First-principles data

When a neutral missing gallium atom (v_Ga) in orthorhombic ordered Ga0.5Al0.5N (space group Pmc21) (32-atom supercell) is calculated with PBE, the total spin moment per cell is 3 μ_B and the maximum local spin moment is 0.431 μ_B.
When zincblende Si0.5Ge0.5 is calculated with PBE, the B0 is 74 GPa.
We ran PBEsol on the (100) surface of CoNiB2 (space group P21/m) (3.7 Å film) and found that its electronic DOS in a window of about ±0.2 eV centered on the Fermi energy is 0.872 states/eV per atom.
When a two-dimensional structure of rhombohedral WSeTe (space group R3m) (2L) is calculated with LDA (remark: doubtful), the ionization potential is 5.56 eV.